Simulation summary

trigonal PtCu4Co3 [#156], (0001) plane strained biaxially by +2.4%
functional: EAM (force field)
E_strained − E_unstrained: 10.89 meV per atom
mean in-plane normal stress in the tension-positive convention: 5.785 GPa

trigonal PtTiRb4Br12 [#164], (0001) plane strained biaxially by +1.6%
functional: PBEsol
E_strained − E_unstrained: 1.589 meV per atom
mean in-plane normal stress in the tension-positive convention: 0.530 GPa

monoclinic GST [#8], (001) plane strained biaxially by -2%
functional: PBEsol
E_strained − E_unstrained: 8.420 meV per atom
mean in-plane normal stress in the tension-positive convention: -2.313 GPa

tetragonal ordered Ba0.5Sr0.5TiO3 [#99], (001) plane strained biaxially by +0.8%
functional: r2SCAN
E_strained − E_unstrained: 1.590 meV per atom
mean in-plane normal stress in the tension-positive convention: 2.548 GPa

monoclinic Ni2PdTiSi4 [#6], biaxially strained by -3% in the (001) plane, cell otherwise fixed
functional: PET-OMat-S (machine-learned potential)
E_strained − E_unstrained: 25.90 meV per atom
mean in-plane normal stress in the tension-positive convention: -10.59 GPa

tetragonal GaMnCu2Te4 [#82], (001) plane strained biaxially by -1.6%
functional: PET-OMat-S (machine-learned potential)
E_strained − E_unstrained: 1.842 meV per atom
mean in-plane normal stress in the tension-positive convention: -0.660 GPa

trigonal ordered Hf0.5Ti0.5S2 [#164], uniaxially strained by +2.4% along [0001]
functional: r²SCAN+rVV10
E_strained − E_unstrained: 1.001 meV per atom
tension-positive uniaxial stress: 0.778 GPa

monoclinic PdCoSi2 [#4], (001) plane strained biaxially by +2%
functional: SevenNet-0 (machine-learned potential)
E_strained − E_unstrained: 5.319 meV per atom
mean in-plane normal stress in the tension-positive convention: 3.395 GPa

SnS2 [Fd-3m], +2% uniaxial strain along [110], other dimensions held
functional: PBEsol
E_strained − E_unstrained: 2.266 meV per atom
tension-positive uniaxial stress: 1.529 GPa

monoclinic PdPt3GeSi3 [#6], (001) plane strained biaxially by -0.8%
functional: PET-MAD-S 1.6 (machine-learned potential)
E_strained − E_unstrained: 1.617 meV per atom
mean in-plane normal stress in the tension-positive convention: -2.052 GPa

orthorhombic ordered FeS0.25Te0.75 [#25], (100) plane strained biaxially by +1%
functional: PET-OMat-S (machine-learned potential)
E_strained − E_unstrained: 0.365 meV per atom
mean in-plane normal stress in the tension-positive convention: 0.115 GPa

trigonal InAuBaAs2 [#156], [0001] axis strained by +3%, remaining dimensions unchanged
functional: optB88-vdW
E_strained − E_unstrained: 5.299 meV per atom
tension-positive uniaxial stress: 1.912 GPa

half-Heusler SnPtMn [#216], biaxially strained by +2% in the (111) plane, cell otherwise fixed
functional: SevenNet-0 (machine-learned potential)
E_strained − E_unstrained: 11.80 meV per atom
mean in-plane normal stress in the tension-positive convention: 4.557 GPa

orthorhombic tin selenide [#63], uniaxially strained by -1.5% along [100]
functional: vdW-DF-C09
E_strained − E_unstrained: 1.168 meV per atom
tension-positive uniaxial stress: -0.929 GPa

Li2TaNbO6 [R-3], +2.4% uniaxial strain along [1-100]
functional: MACE-MPA-0 (machine-learned potential)
E_strained − E_unstrained: 4.223 meV per atom
tension-positive uniaxial stress: 5.073 GPa

rhombohedral ordered Cd0.2Zn0.8S [#160], +1.5% [0001]/[1-100] shear strain
functional: PET-MAD-S 1.6 (machine-learned potential)
E_strained − E_unstrained: 0.291 meV per atom
shearing stress: 0.322 GPa

Ruddlesden-Popper Sr2TiO4 [I4/mmm], +2% uniaxial strain along [100]
functional: rigid-ion Morse (force field)
E_strained − E_unstrained: 2.285 meV per atom
tension-positive uniaxial stress: 2.587 GPa

orthorhombic NiCo2Cu [#25], +3.38% [100]/[001] shear strain
functional: EAM (force field)
E_strained − E_unstrained: 2.550 meV per atom
shearing stress: 2.130 GPa

hexagonal Co6MgGe6 [#191], (10-10) plane strained biaxially by -0.5%
functional: SevenNet-0 (machine-learned potential)
E_strained − E_unstrained: 0.526 meV per atom
mean in-plane normal stress in the tension-positive convention: -1.292 GPa

GaAlP2 [P-4m2], -1% biaxial strain in the (001) plane
functional: r2SCAN
E_strained − E_unstrained: 1.792 meV per atom
mean in-plane normal stress in the tension-positive convention: -1.514 GPa

alpha-titanium [#194], (0001) plane strained biaxially by +0.5%
functional: MACE-MPA-0 (machine-learned potential)
E_strained − E_unstrained: 0.687 meV per atom
mean in-plane normal stress in the tension-positive convention: 1.270 GPa

Hf2ZrNbO8 [P-4m2], -0.75% uniaxial strain along [110]
functional: MACE-MPA-0 (machine-learned potential)
E_strained − E_unstrained: 0.851 meV per atom
tension-positive uniaxial stress: -3.212 GPa

trigonal InAgBr2 [#164], (0001) plane strained biaxially by +4.5%
functional: optB88-vdW
E_strained − E_unstrained: 11.07 meV per atom
mean in-plane normal stress in the tension-positive convention: 1.331 GPa

tetragonal ZnNaP [#129], uniaxially strained by +3% along [001]
functional: PET-OMAD-S (machine-learned potential)
E_strained − E_unstrained: 2.991 meV per atom
tension-positive uniaxial stress: 1.636 GPa